{"formula": "Si(100)-(2×1), with one H on each dimer atom", "case": "etch step (*Ge)2(*GeH)SiF + HF(g) + H2O(g) → (*Ge)(*GeH)SiF2 + *GeH + H2O(g) (HF breaking the Si-Ge back bond, with H2O as the proton's relay; Ge in place of three of the site's Si neighbours), 1.18 nm² cell", "xc": "rev-vdW-DF2//r2SCAN+rVV10", "remark": "r2SCAN+rVV10 missed its lab check on barriers; a higher saddle may lie on the way; the saddle covers only a later part of the step; the saddle covers only part of the step", "reverse barrier from the adsorbed products [eV]": 1.16}
{"formula": "CHCCHCHC(ads) on Co(0001)", "xc": "optB88-vdW//rev-vdW-DF2", "remark": "the same calculation in rev-vdW-DF2 missed its lab check", "formation energy referenced to gas-phase CH₄ and H₂ [eV]": 5.34}
{"formula": "4H polytype of SiC (P6₃mc) with aluminum substituted for 2.08% of its carbon atoms (1.0×10²¹ dopants per cm³)", "case": "neutral dopant in a periodic supercell, hexagonal site with 4 Si neighbors, undoped r2SCAN lattice parameters, 3m site symmetry, without SOC", "xc": "DFT (r2SCAN)", "remark": "not checked against measurements; another form is close in energy, and other methods may prefer it; the valence band edge is ill-defined", "majority-spin VB edge shift (doped − undoped), lowest split level [eV]": -0.202, "majority-spin spectral weight of the lowest VBM sublevel [%]": 72, "energy of the second-lowest majority-spin VBM-derived level relative to the undoped VBM [eV]": 0.917, "majority-spin spectral weight carried by the second-lowest level arising from the splitting of the valence band maximum (VBM) [%]": 22}
{"formula": "m-Hf₀.₅Zr₀.₅O₂ (1̄11) slab in vacuum (P21/c, 5 cation layers)", "case": "3 H₂O adsorbed on each side of the slab per 44 Å² cell, alternating Hf and Zr cation planes", "xc": "LDA on r2SCAN+rVV10 geometries", "remark": "not checked against measurements", "formation energy relative to monoclinic P21/c bulk and gas-phase H₂O at 0 K [meV per cation]": -107.8}
{"formula": "free pair of neutral lithium and krypton atoms", "case": "ΔE = E_pair − ΣE_atom, lowest electronic state identified", "xc": "scalar-relativistic ωB97M-V", "remark": "not checked against measurements", "potential energy of interaction with the atoms 0.1 Å apart [eV]": 7567.5, "potential energy of interaction with the atoms 0.125 Å apart [eV]": 5254.7, "potential energy of interaction with the atoms 0.15 Å apart [eV]": 3806.9, "potential energy of interaction with the atoms 0.2 Å apart [eV]": 2182.7, "potential energy of interaction with the atoms 0.25 Å apart [eV]": 1378.1, "potential energy of interaction with the atoms 0.3 Å apart [eV]": 940.7}
{"formula": "the reaction Ir(Me-amd)* → Ir* + Me-amd* on Ir(111)", "case": "Me-amd: N,N'-dimethylacetamidinate", "xc": "rev-vdW-DF2", "remark": "this method puts whole depositions too far uphill", "energy of reaction with all species adsorbed separately [eV]": 0.26}
{"formula": "Si(001)–Si₂N₂O interface", "case": "N atom (bonded to 3 Si at 1.77 to 1.83 Å; 0.1 Å into the Si from the interface) in a stack", "xc": "hybrid DFT (HSE06)", "remark": "one small model of the interface", "q_N (IAO, ground state) [e]": -1.05}
{"formula": "alpha-Al₂O₃", "case": "nitrogen atom occupying an oxygen lattice site adjacent to hydrogen at an interstitial site, charge state +1, total spin 1/2, approximate point group C1", "xc": "hybrid DFT (HSE06)", "total aluminum spin population [electrons]": 0.02, "total hydrogen spin population [electrons]": 0.03, "total nitrogen spin population [electrons]": 0.66, "total oxygen spin population [electrons]": 0.28}
{"formula": "gas-phase reaction Ni(dmamp)2 + H2 → NiH(dmamp) + Hdmamp", "case": "dmamp: 1-dimethylamino-2-methyl-2-propoxo", "xc": "PBE0-D3(BJ)", "remark": "not checked against measurements; the saddle lies below the separated products; a ground state's spin is unsure; the products need a change of spin; oxidative addition wasn't searched", "enthalpy of activation at 298 K (one step, relative to separated reactants) [kJ mol⁻¹]": 108.1, "entropic term ΔS‡ of the one-step barrier at 298 K and 1 bar, measured from separated reactants [J/(mol K)]": -108}
{"formula": "amorphous oxide with a metal composition of In:Ga:Zn = 5:1:3", "case": "O atom (bonded to 1 In, 1 Ga and 1 Zn; 3.25 Å from the defect) at interstitial H (charge +1; as a hydroxyl; nearest metals Ga at 2.4 Å, Zn at 2.5 Å, Zn at 2.6 Å, Zn at 3.1 Å and Ga at 3.2 Å)", "xc": "DFT (r2SCAN)", "remark": "such values missed their lab check; a learned potential made the glass; includes a lasting rearrangement of the glass", "¹⁷O quadrupole coupling C_Q (eQV_zz/h) [MHz]": 4.80, "ηQ": 0.36}
{"formula": "aqueous C6H6N3⁺", "case": "singlet, protonated at ring N ×2; ligand, in any protonation state: benzotriazole", "xc": "ωB97M-V/SMD//B3LYP-D4 with no outer waters", "q_IAO(most negative donor atom) [e]": -0.12, "IAO charge on the most positive H [e]": 0.409}
{"formula": "amorphous oxide with a metal composition of In:Ga:Zn = 4:2:3", "case": "O atom (neighbours In at 2.12 Å (which has 6 O), In at 2.14 Å (6 O), In at 2.18 Å (6 O); 2.84 Å from the defect) at an O vacancy (charge +1; the missing O was bonded to 2 In and 1 Ga; nearest metals Ga at 1.7 Å, In at 2.0 Å, In at 2.1 Å, In at 3.1 Å and Ga at 3.2 Å)", "xc": "HSE06 on r2SCAN geometries", "remark": "a learned potential made the glass; this form is never the stable one in HSE06", "s contribution to the local spin moment in the PAW sphere [electrons]": 0.006, "on-site p spin magnetisation within the PAW radius [electrons]": 0.044}
{"formula": "a-In-Zn-O (cation ratio In:Zn = 1:2)", "case": "O atom (of a hydroxyl; neighbours Zn at 1.99 Å (which has 4 O), Zn at 2.04 Å (4 O), Zn at 2.06 Å (4 O); H at 0.969 Å; 0.97 Å from the defect) at interstitial H (charge -1; as a hydroxyl; nearest metals Zn at 2.5 Å, Zn at 2.5 Å, In at 2.5 Å, Zn at 2.6 Å and Zn at 2.8 Å)", "xc": "LAK ΔSCF on r2SCAN geometries", "remark": "a learned potential made the glass; metals trap two of the electrons, and in HSE06 such forms are almost never as stable as charge +1; without the cell's charged background, about 0.2 eV higher per unit of positive charge", "O 1s chemical shift in binding energy, referenced to the average of all O sites in the defect-free film [eV]": 2.20}
{"formula": "aqueous-phase water attack on the H-rich nitride or polysilazane model cluster SiH(NH₂)₂-NHSiH₃ with rupture of the Si–N bond", "case": "3 additional explicit water molecules, pure water, associative mechanism", "xc": "r2SCAN-D4/SMD//B3LYP-D4", "remark": "this method missed its lab check; the change with temperature is unreliable; ωB97M-V's Si-N barriers are far below those from measured etch rates", "base-10 logarithm of the per-bond Eyring rate (s⁻¹) in neat water at 80 °C": 2.3, "base-10 logarithm of the per-bond Eyring rate (s⁻¹) in neat water at 160 °C": 2.8}
{"formula": "gas-phase ligand-exchange reaction IrF₆ + AlH₃ → IrHF₅ + AlH₂F", "xc": "PW6B95-D3(BJ)//ωB97X-D3(BJ)", "remark": "not checked against measurements; strong spin-orbit coupling is left out", "enthalpy change of the reaction at 298 K [kJ mol⁻¹]": -199.2}
{"formula": "SiHN(CH₃)₂* decomposition to N(CH₃)₂* + SiH* on an Si-terminated IrSi(011) slab with axes labelled so that b < a < c", "xc": "RPBE//rev-vdW-DF2", "intrinsic activation energy of the surface step, from the adsorbed reactant [eV]": 0.58}
{"formula": "α-cristobalite SiO2(101) with 4.9 single silanols per nm²", "case": "reaction O-SiH(NMe2)2* + OH → O-Si(NMe2)2(OH)* + H (ligand's substitution by a radical; following O-H* + SiH(NMe2)3 → O-SiH(NMe2)2* + HNMe2; the grafted Si is bonded to one O of the surface), 1.63 nm² cell", "xc": "ωB97M-V//r2SCAN+rVV10", "remark": "not checked against measurements; a higher saddle may lie on the way; depends on whether the radical takes a hydrogen bond; the surface has already gained unpaired spins", "activation energy from the adsorbed state [eV]": -0.07}
{"formula": "InGaZnO₄ (amorphous, low density, 5.53 g/cm³)", "case": "In atom (bonded to 6 O; 3.60 Å from the defect) at an O vacancy holding two H (charge +2; as one H on metal and a hydroxyl; the missing O was bonded to 2 In and 1 Zn; nearest metals In at 2.1 Å, In at 2.1 Å, Zn at 2.6 Å, Zn at 3.6 Å and Zn at 3.6 Å)", "xc": "LAK on r2SCAN geometries", "remark": "such values missed their lab check, which had only other elements; a learned potential made the glass", "¹¹⁵In NQCC (C_Q) [MHz]": -159}
{"formula": "free pair of neutral gallium and germanium atoms", "case": "ΔE = E_pair − ΣE_atom, lowest electronic state identified", "xc": "scalar-relativistic ωB97M-V", "remark": "not checked against measurements", "potential energy of interaction with the atoms 1.2 Å apart [eV]": 40.21, "potential energy of interaction with the atoms 1.3 Å apart [eV]": 25.58, "potential energy of interaction with the atoms 1.4 Å apart [eV]": 16.18, "potential energy of interaction with the atoms 1.5 Å apart [eV]": 10.01, "potential energy of interaction with the atoms 1.6 Å apart [eV]": 5.916, "potential energy of interaction with the atoms 1.8 Å apart [eV]": 1.429}
{"formula": "gaseous Ca(iPr-amd)2", "case": "iPr-amd: N,N'-diisopropylacetamidinato", "xc": "PBE0-D3(BJ)", "electric dipole moment [D]": 0.03, "energy of the highest occupied molecular orbital [eV]": -5.31, "calculated HOMO-LUMO separation [eV]": 4.92, "zero-point correction [kJ mol⁻¹]": 1278.3, "S⦵(298 K) [J/(mol K)]": 764, "harmonic wavenumber of the most intense infrared absorption [cm-1]": 1557}
{"formula": "dissociative electron capture by gaseous SF₅Cl to give SF₄Cl⁻ and atomic fluorine", "xc": "CCSD(T)//ωB97X-D3(BJ)", "remark": "not checked against measurements", "0 K thermochemical threshold energy [eV]": -0.31}
{"formula": "inward diffusion of H at the Si-terminated tetragonal MoSi2(112) surface", "case": "the most weakly bound atom of an adsorbed layer of 9.7 H atoms/nm² (8 per cell), with the others left on the surface, from its most stable site on the surface to that up to 2.15 Å deep", "xc": "RPBE on rescaled rev-vdW-DF2 geometries", "remark": "not checked against measurements", "overall activation barrier Ea (not ZPE-corrected) [eV]": 1.48}
{"formula": "clean copper (111) surface", "case": "reaction Hf(NMe2)4 → C8H23HfN4* + H* (by C-H scission; Hf(NMe2)4 = tetrakis(dimethylamido)hafnium) at a full inhibitor layer of butylamine (bound by BuNH2 → C4H10N* + ½ H2; 6.1 per nm²), less one molecule per cell,, surface cell area 1.48 nm²", "xc": "r2SCAN+rVV10", "remark": "not checked against measurements", "apparent activation energy relative to the separated reactants [eV]": 1.96, "activation barrier from the adsorbed state [eV]": 2.60}
{"formula": "a-Ga-Zn-O (cation ratio Ga:Zn = 1:5)", "case": "Zn atom (bonded to 4 O; 3.72 Å from the defect) (the higher in coupling of 2 such) at an O vacancy holding two H (charge +2; as one H on metal and a hydroxyl; the missing O was bonded to 2 Ga and 1 Zn; nearest metals Ga at 1.4 Å, Zn at 1.9 Å, Ga at 2.3 Å, Zn at 3.6 Å and Zn at 3.6 Å)", "xc": "HSE06 on r2SCAN geometries", "remark": "such values missed their lab check; a learned potential made the glass; includes a lasting rearrangement of the glass; the sign means little, as η is near 1", "C_Q(⁶⁷Zn) [MHz]": -16.5}
{"formula": "a-Si₃N₄ surface bearing 4.3 NH₂ groups and 4.3 NH groups per nm²", "case": "reaction Mo(CO)6 → Mo(CO)5* + CO at a full inhibitor layer of butanal (bound by butanal → C4H8O*; 0.9 per nm²), surface cell area 1.16 nm²", "xc": "r2SCAN+rVV10", "remark": "one patch of a glass that a learned potential made; the slab has a lower form", "Bader charge on the reacting N atom in the transition state [e]": -1.56, "Bader charge on the reacting Mo atom in the transition state [e]": 1.44, "Bader charge on the reacting C atom in the transition state [e]": 1.09}
{"formula": "amorphous MoO₃ with 4.1 × 10¹⁴ OH/cm² (model of Mo native oxide)", "case": "reaction butanal → butanal* (bound by its C and its O), surface cell area 1.46 nm²", "xc": "rev-vdW-DF2//r2SCAN+rVV10", "remark": "r2SCAN+rVV10 missed its lab check on barriers; a lower path may exist; one patch of a glass that a learned potential made", "activation barrier from the adsorbed state [eV]": 1.11, "apparent activation energy relative to the separated reactants [eV]": 0.13}
{"formula": "5-layer stack of WSe2 in AbA BcB CaC BcB CaC stacking", "case": "stacking written from the bottom layer up, anion sites capitalized", "xc": "HSE06 on r2SCAN+rVV10 geometries", "remark": "not checked against measurements", "conduction band edge at a fraction 0.56 of the path from Γ to K with respect to the vacuum level above the slab [eV]": -3.624, "layer 1 contribution to the CBM (layers counted from the bottom) [%]": 15, "layer 2 contribution to the CBM (layers counted from the bottom) [%]": 29, "layer 3 contribution to the CBM (layers counted from the bottom) [%]": 27, "layer 4 contribution to the CBM (layers counted from the bottom) [%]": 23, "layer 5 contribution to the CBM (layers counted from the bottom) [%]": 7}
{"formula": "AlN:In (33.3 cat%), layered hexagonal structure with the layers fixed flat", "case": "epitaxial constraint: wurtzite-phase (0001), biaxial strain +3%, single quasirandom configuration, Al₃₂In₁₆N₄₈", "xc": "DFT (LDA)", "remark": "not checked against measurements", "a lattice parameter [Å]": 3.316, "cell parameter c [Å]": 4.614}
{"formula": "a-SiC:H (42 at.% H, Si₄₀C₄₄H₆₀)", "case": "reaction Si-Si + NH3 → Si-NH2 + H-Si of one molecule with one Si-Si bond, one site selected for a low-lying transition state, d(Si–Si) = 2.47 Å, attacked Si with 3 C and 1 Si neighbors, leaving Si with 3 C and 1 Si, ∠ at the latter = 101°, 110° and 119° from this bond", "xc": "r2SCAN+rVV10", "remark": "barely checked against measurements; the glass is a bond-switching model; probably about 0.2 eV too low, to judge by coupled cluster on molecules", "transition-state energy relative to the gas-phase molecule and pristine glass [eV]": 1.53, "E_act with respect to the molecule's most favorable state next to the bond [eV]": 0.80}
{"formula": "O-site vacancy in amorphous quaternary In–Ga–Zn–O, In:Ga:Zn = 2:3:1", "case": "174-atom supercell, sample 2", "xc": "HSE06 (relaxed in HSE06) + transition-state theory with r2SCAN prefactors", "remark": "a learned potential made the glass; not checked against measurements; corrected for the glass's own relaxation", "log10 of the defect diffusion coefficient in cm²/s at 100 °C, with the Fermi level at the CBM and trapping at charge 0": -26.5, "log10 of the defect diffusion coefficient in cm²/s at 200 °C, with the Fermi level at the CBM and trapping at charge 0": -21.1, "log10 of the defect diffusion coefficient in cm²/s at 300 °C, with the Fermi level at the CBM and trapping at charge 0": -17.6, "log10 of the defect diffusion coefficient in cm²/s at 400 °C, with the Fermi level at the CBM and trapping at charge 0": -15.2}
{"formula": "zinc-blende InP", "case": "palladium atom occupying an indium lattice site", "xc": "r2SCAN+rVV10", "Q_Bader(Pd), q = 0 [e]": -0.01, "Q_Bader(Pd), q = -2 [e]": -0.10}
{"formula": "amorphous oxide with a metal composition of In:Ga:Zn = 1:3:6", "case": "Zn atom (bonded to 4 O; to 6 O without the defect; 3.50 Å from the defect) at an O vacancy (charge +2; the missing O was bonded to 2 In, 1 Ga and 1 Zn; nearest metals In at 2.0 Å, Zn at 2.2 Å, Ga at 2.3 Å, In at 2.7 Å and Zn at 3.3 Å)", "xc": "DFT (r2SCAN)", "remark": "not checked against measurements; a learned potential made the glass; includes a lasting rearrangement of the glass; without the cell's charged background, about 0.2 eV higher per unit of positive charge; with the core hole its sign may differ", "Zn 1s XPS binding energy shift (initial-state approximation) referenced to the mean of all Zn sites in the defect-free film [eV]": 0.17, "initial-state contribution to the Zn 1s binding energy shift, referenced to the same atom with no defect present [eV]": 0.38}